Computed values

We ran RPBE//rev-vdW-DF2 on the reaction RhF6* → RhF5* + F* on Si-terminated MnP-type RhSi(011) (axes b < a < c) precovered with 10.1 F per nm² (A = 1.58 nm²) (remark: the surface itself rearranges; it may split as it lands; the layer has a lower arrangement that the search missed; the saddle has no imaginary mode on a rigid slab; a structure isn't fully relaxed; the layer rearranges into a higher form than its reference, and a lower one may exist; may include a further rebuilding of the surface) and found that its activation barrier from the adsorbed reactant is 0.32 eV.
We ran harmonic transition-state theory on r2SCAN+rVV10//rev-vdW-DF2 on the reaction Ti(CH2)* → Ti* + CH2* on Si/Ti-terminated Ti5Si3(0001) (remark: the same calculation in rev-vdW-DF2 missed its lab check on barriers; run without spin, with rev-vdW-DF2's change with spin added; the program warned about an electronic state; the saddle has no imaginary mode on a rigid slab) and found that its log10 of the forward rate constant in s⁻¹ (200 °C) is 12.0, its log10 of the forward rate constant in s⁻¹ (300 °C) is 12.1, its log10 of the forward rate constant in s⁻¹ (400 °C) is 12.2 and its log10 of the backward rate constant in s⁻¹ (300 °C, per site at unit coverages) is 9.8.
We ran hybrid DFT (HSE06) on Ag_Si in zincblende SiGe (an ordered alloy, charge 0, spin 1/2, about Cs symmetry, nucleus: Si with 4 Ge at 2.37 to 2.41 Å, 2.37 Å from the atom with the most spin, mean of 2 alike) (remark: not the lowest state that a search found; not HSE06's ground state; may be spin-contaminated; sensitive to the k-mesh) and found that its net spin on the atom (in its Voronoi cell) is 0.037 electrons, its net s spin on the atom (in its PAW sphere) is 0.001 electrons, its net p spin on the atom (in its PAW sphere) is 0.010 electrons and its net d spin on the atom (in its PAW sphere) is 0.003 electrons.
We ran r2SCAN+rVV10//rev-vdW-DF2 on the reaction Mo((CH3)3CN)2(N(CH3)2)2* → Mo((CH3)3CN)2(CH3NCH2)(N(CH3)2)* + H* on Si-terminated tetragonal MoSi2(112) precovered with 3.6 I per nm² (A = 1.65 nm²) (remark: the same calculation in rev-vdW-DF2 missed its lab check on clean surfaces' barriers; any barrier to entering the layer is left out) and found that its energy of the transition state relative to the gas-phase reactant is -1.40 eV.
We ran rev-vdW-DF2 on the band of the bend of OH bonded to Si (mixed with the rock of CH3 bonded to N; antisymmetric N-C stretch of CH3 bonded to N; the higher in wavenumber of 2 such; one mode per cell) at the reacting site before the step O-Hf(C5H5)(NMe2)2* → O-HfH(C5H5)(NMe2)* + MeN=CH2 (earlier: HfCp(NMe2)3 binds at O-H and loses NMe2 as HNMe2) on hydroxylated (101) face of α-cristobalite SiO2 with 4.9 OH nm⁻² present as single silanols (simulation cell of 1.6 nm²) (remark: such values missed their lab check in r2SCAN+rVV10) and found that its harmonic wavenumber is 1177 cm-1.
We ran LAK with a full core hole on r2SCAN geometries on an O atom (neighbours Ga at 1.88 Å (which has 4 O), Zn at 1.94 Å (4 O), Zn at 2.00 Å (4 O), Zn at 2.01 Å (4 O)) in amorphous Ga-Zn oxide (Ga:Zn = 1:5) (defect-free, quenched sample 7, 1 eV broadening, energy scale calibrated to ZnO's measured peak) (remark: such values missed their lab check; a learned potential made the glass) and found that its onset of the O K-edge absorption (where the cross-section reaches 0.25 Mb) is 532.87 eV, its centroid of the O K-edge absorption (over 528 to 548 eV) is 538.62 eV and its peak energy of the O K-edge absorption (the only peak) is 536.6 eV.
When a Ga atom (bonded to 4 O; 1.93 Å from the defect) at an O vacancy with one H 4.3 Å away (charge +1; as H on metal; the missing O was bonded to 2 In and 1 Ga; the metals nearest to the vacant site are Ga at 1.9 Å, In at 2.4 Å, In at 2.9 Å, Zn at 3.3 Å and Zn at 4.0 Å) in amorphous InGaZnO4 of low density (4.75 g/cm³) is calculated with LAK on r2SCAN geometries (remark: such values missed their lab check; a learned potential made the glass), the quadrupole coupling C_Q of ⁷¹Ga is 20.6 MHz.
When vanadium at the Al position in α-Al2O3 (charge +1, spin 1/2, about C1 symmetry, nucleus: Al with 6 O at 1.83 to 2.00 Å, 2.83 Å from the atom with the most spin) is calculated with DD-PBE0 on HSE06 geometries (remark: the isotropic part lacks core polarization), the isotropic ²⁷Al hyperfine coupling a is 12.4 MHz and the axial ²⁷Al hyperfine coupling b (A∥ = a + 2b) is 1.15 MHz.
We ran rev-vdW-DF2 on *HCOOH → *COOH + *H on CO*-precovered Ir(111), 7.8 CO* nm⁻² (A = 1.03 nm²) (remark: not checked against measurements; the layer rearranges into a higher form than its reference, and a lower one may exist) and found that its reaction energy (each species adsorbed separately) is -0.32 eV.
When a bilayer of GaSe-type GaInS2 (S-Ga-In-S from the bottom) on PtSe2 in AbC CbbC stacking (stacking sequence read from the bottom up, capital letters denote anions, lattice-matched by strain) is calculated with optB86b-vdW (remark: not checked against measurements), the electrostatic potential step (vacuum above minus below) is -291.1 mV.
We ran hybrid DFT (HSE06) on the N_O–Hf_Y pair in cubic Y2O3 (Ia-3) (charge -1, spin 1/2, on the Y site with 6 O at a mean 2.28 Å, about C1 symmetry, nucleus: O with 4 Y at 2.21 to 2.28 Å, 4.15 Å from the atom with the most spin) and found that its isotropic ¹⁷O hyperfine coupling a is -15.0 MHz, its axial ¹⁷O hyperfine coupling b (A∥ = a + 2b) is -3.31 MHz, its quadrupole coupling eQVzz/h of ¹⁷O is -0.85 MHz, its field-gradient asymmetry η is 0.88, its net spin on the atom (in its Voronoi cell) is 0.065 electrons and its net s spin on the atom (in its PAW sphere) is 0.002 electrons.
We ran hybrid DFT (HSE06) on N on O's site next to interstitial Cu in monoclinic HfO2 (P21/c) (charge -1, spin 1/2, on the O site with 4 Hf at a mean 2.20 Å, about C1 symmetry, nucleus: Hf with 7 O at 2.09 to 2.24 Å and 1 Cu at 2.72 Å, 2.72 Å from the atom with the most spin) (remark: hardly checked against measurements for such a metal; this charge is never the stable one; the orbital term is left out, and may be large; the isotropic part lacks core polarization) and found that its principal ¹⁷⁷Hf hyperfine value (smallest in size) is 3.84 MHz, its principal ¹⁷⁷Hf hyperfine value (middle in size) is -6.09 MHz and its principal ¹⁷⁷Hf hyperfine value (largest in size) is -8.87 MHz.
When a threefold-coordinated C atom (Si_3≡C•) near the interface of SiO2 on polar 4H-SiC faces (0.8 Å into the 4H-SiC from interface 2, the C face, (000-1), of 4H-SiC against SiO2, total charge 0, reaction: C• + H2 → C-H + H) is calculated with hybrid DFT (HSE06) (remark: one path at one site in one model; this method missed its lab check), the reaction energy from separated reactants to separated products is 0.19 eV.
We ran PBEsol on r2SCAN geometries on Ga substituted at the Ni position in non-crystalline Ni50Zr50 (averaged over sites) (remark: not checked against measurements; a learned potential made the glass; only 2 sites gave a value) and found that its substitution energy (against bulk Ga and bulk Ni) is 0.02 eV.
When an unsupported slab model of β-Ga2O3(100) built from 6 cation layers of the C2/m crystal (indexed on a 12.2 × 3.0 × 5.8 Å cell, 2×1 cell, bare, doped with 1 Sn for Ga and 1 N for O per 35 Å² cell, dopants in the outermost cation layer) is calculated with r2SCAN+rVV10 (remark: not checked against measurements), the mean effective coordination number of Sn is 4.9, the mean bond length of Sn is 2.050 Å, the mean Bader charge of Sn is 2.37 e, the mean number of cations bound to N is 3, the mean bond length of N is 1.930 Å and the mean Bader charge of N is -1.51 e.
When Pt diffusion via vacancies in hexagonal TaB2 (P6/mmm) (substitutional on the Ta site, paired with V_Ta) is calculated with optB86b-vdW on r2SCAN geometries (remark: not checked against measurements; activation energies built on it missed their lab check), the migration barrier (within the (001) plane) is 5.00 eV, the upper bound on the migration barrier (in all three dimensions) is 7.51 eV and the top of the highest hop in which the guest moves (above the lowest guest-vacancy pair) is 5.00 eV.
We ran HISS on oxygen interstitial close to the amorphous Al2O3/amorphous In3GaZn2O8 interface (2.9 Å into amorphous Al2O3 from interface 2, bonded to 2 Al + 1 In at charge +2 and to 2 Al + 1 Zn at charge -2) (remark: one site in one model; includes a wider rearrangement of the stack; the defect moves or rebonds away from this site; its depth differs with its charge; the same calculation in HSE06 missed its lab check) and found that its transition level above valence band of amorphous In3GaZn2O8 (+2/+1) is 1.07 eV.
We ran LAK on r2SCAN geometries on α-Ga2O3 (R-3c) with H on 4.17% of the O sites (2.6×10²¹ cm⁻³) (periodic array of neutral dopants, at the undoped r2SCAN lattice, no spin-orbit coupling) (remark: not checked against measurements; its carriers are neither clearly free nor bound) and found that its calculated change in the band gap on doping (between the host-like band edges) is 0.379 eV.
We ran r2SCAN on HSE06 geometries on the v_Ga–Mn_Ga pair in GaN (charge +2, spin 5/2, about Cs symmetry, nucleus: Mn with 4 N at 1.68 to 1.87 Å, part of the defect and with the most spin) (remark: transition-metal guests' couplings missed their lab check; a state with opposed spins is lower; the ground state is unsure; the orbital term is left out, and may be large) and found that its isotropic ⁵⁵Mn hyperfine coupling a is -25.0 MHz and its axial ⁵⁵Mn hyperfine coupling b (A∥ = a + 2b) is -12.8 MHz.
When cubic CdSe (F-43m) (stretched along [100], otherwise unconstrained) is calculated with DFT (r2SCAN), the true tensile stress (at 15% tensile strain) is 5.57 GPa, the true tensile stress (at 17.5% tensile strain) is 6.82 GPa, the true tensile stress (at 20% tensile strain) is 8.13 GPa, the true tensile stress (at 22.5% tensile strain) is 9.47 GPa and the true tensile stress (at 25% tensile strain) is 10.8 GPa.
We ran PBEsol ΔSCF on r2SCAN+rVV10 geometries on a surface Cu atom (bonded to 9 Cu, and to Cl of the adsorbate; level with the adsorbate-free surface's top heavy atom; one of 4 alike) beside intact adsorbed WCl5 on bare (111)-oriented copper surface (adsorbate coverage of 1.14 per nm²) (remark: its lab check passed, but had no case like this; may be in another magnetic state) and found that its core-level Cu 2p3/2 binding energy (from the Fermi level, calibrated to one measured line) is 932.35 eV and its core-level Cu 2p3/2 binding-energy shift (relative to the substrate's own line) is -0.46 eV.
We ran RPBE on cubic RuSi (Pm-3m) ((123)[11-1] shear loading, all other σij = 0) (remark: the same calculation in r2SCAN missed its lab check; in r2SCAN an instability sets in before the peak) and found that its ideal shear strength (first peak of the true stress) is 16.4 GPa.
We ran DD-r2SCAN on the N_C–Al_C pair in cubic diamond (C) (lowest-energy configuration for each charge state) and found that its lowest principal value of the elastic dipole (positive if it expands the crystal) (charge +1, Fermi level at the valence band top) is 22.5 eV, its middle principal value of the elastic dipole (positive if it expands the crystal) (charge +1, Fermi level at the valence band top) is 28.7 eV and its highest principal value of the elastic dipole (positive if it expands the crystal) (charge +1, Fermi level at the valence band top) is 31.2 eV.
When Sb diffusion via vacancies in cubic TiC (Fm-3m) (at a C lattice site with a paired C vacancy, rich limits bounded by the pure elements or by spontaneously forming vacancies, no competing compounds included) is calculated with PBEsol on r2SCAN geometries (remark: the same calculation in r2SCAN missed its lab check; diffusion in real samples may be far faster), the activation energy of diffusion with equilibrium vacancies (Ti-rich) is 2.73 eV and the activation energy of diffusion with equilibrium vacancies (C-rich) is 3.40 eV.
We ran binary-encounter-Bethe (BEB) theory on G0W0 levels//ωB97X-D3(BJ) on gaseous GeF4(thf) (name: tetrafluoro(tetrahydrofuran)germanium) (remark: not checked against measurements) and found that its electron-impact ionization rate coefficient (Maxwellian electrons, kT = 2 eV) is 1e-16 m³/s, its electron-impact ionization rate coefficient (Maxwellian electrons, kT = 3 eV) is 1.4e-15 m³/s, its electron-impact ionization rate coefficient (Maxwellian electrons, kT = 5 eV) is 1.3e-14 m³/s and its electron-impact ionization rate coefficient (Maxwellian electrons, kT = 10 eV) is 9.3e-14 m³/s.
When Bi dissolved in tetragonal CuAl2 (I4/mcm) (rich limits from the elemental reference phases or the onset of spontaneous vacancy formation, neglecting secondary compound phases) is calculated with DFT (r2SCAN) (remark: this method missed its lab check; this route is in doubt), the equilibrium activation energy of diffusion by Al vacancies, from its most stable site (Cu-rich) is 1.51 eV and the equilibrium activation energy of diffusion by Al vacancies, from its most stable site (Al-rich) is 1.75 eV.
We ran DFT (r2SCAN) on a Zn atom (bonded to 5 O; 2.50 Å from the defect) at interstitial H (charge -1; as a hydroxyl; nearest metals Zn at 2.4 Å, Zn at 2.5 Å, In at 2.7 Å, In at 2.9 Å and In at 3.0 Å) in amorphous phase of In-Ga-Zn-O with 2:1:2 cation stoichiometry (remark: not checked against measurements; a learned potential made the glass; it may ionize in a larger cell; metals trap two of the electrons, and in HSE06 such forms are almost never as stable as charge +1; includes a lasting rearrangement of the glass; without the cell's charged background, about 0.2 eV higher per unit of positive charge; with the core hole its sign may differ) and found that its initial-state Zn 1s binding-energy shift (relative to its element's mean in the defect-free film) is -0.47 eV and its initial-state Zn 1s binding-energy shift (relative to the same atom without the defect) is -0.24 eV.
We ran a mean-field microkinetic model on r2SCAN+rVV10//rev-vdW-DF2 (worse than guessing on published processes) on a Ni(CO)4/purge/Si2H6/purge thermal ALD cycle for Ni2Si on δ-Ni2Si(100) (Ni-terminated, axes ordered b < a < c) (doses: 10 Pa for 2 s then 100 Pa for 10 s, with 5 s purges) (remark: this model missed its lab check; growth from the precursor alone may be false; the model has no sink for the precursor's carbon, so any that stays limits growth; saturation is unsure, as dense layers rebuild the surface; unlimited, CVD-like growth from an endless supply of gas, off the film's composition) and found that its net Ni growth per cycle (100 °C) is 680 atoms/nm² and its net Si growth per cycle (100 °C) is 57 atoms/nm².
When the aqueous cleavage of the Nb-N bond of NbO(OH)2-NHNbO(OH)2 (a cluster model of the oxidised surface of a nitride of Nb) by acid hydrolysis with H3O⁺ (3 further explicit waters, etchant at 1 mol/L, hydrolysis) is calculated with ωB97M-V/SMD//B3LYP-D4 (remark: this method missed its lab check; includes the metal's uptake of water; the metal may hold too few waters; forms with a further bridge, which can be much lower, were left out), the electronic energy of the reactant complex relative to the separated reactants is -170.2 kJ/mol, the electronic energy of the transition state relative to the separated reactants (Nb-N breaks) is -130.4 kJ/mol and the electronic energy of the product complex relative to the separated reactants is -210.5 kJ/mol.
When the gas-phase protolysis VCl4 + HN(CH3)2 → V(N(CH3)2)Cl3 + HCl is calculated with ωB97M-V//ωB97X-D3(BJ) (remark: this method missed its lab check on activation energies), the activation enthalpy at 298 K (from separated reactants, doublet path) is 22.7 kJ/mol.
When an O atom (bonded to 2 Ga; 2.85 Å from the defect) at interstitial H (charge -1; as H on metal; nearest metals Ga at 1.5 Å, In at 2.7 Å, Ga at 2.8 Å, Ga at 3.5 Å and Ga at 3.6 Å) in amorphous In-Ga-O with In:Ga = 1:2 is calculated with HSE06 on r2SCAN geometries (remark: such values missed their lab check; a learned potential made the glass; usually not the lowest form at this charge; includes a lasting rearrangement of the glass; the sign means little, as η is near 1), the quadrupole coupling C_Q of ¹⁷O is 5.17 MHz.
We ran r2SCAN+rVV10 on rev-vdW-DF2 geometries on an ordered monolayer of the carboxylic acid C12H24O3 (R-COOH → RCOO* + ½ H2, R = 11-hydroxyundecyl) on bare (111)-oriented nickel surface (surface density 3.85 molecules per nm², 1 in each cell) (remark: not checked against measurements) and found that its reaction energy per molecule (from the uncoated surface and the gas, negative if favourable) is -2.15 eV and its work function of the uncoated surface is 5.00 eV.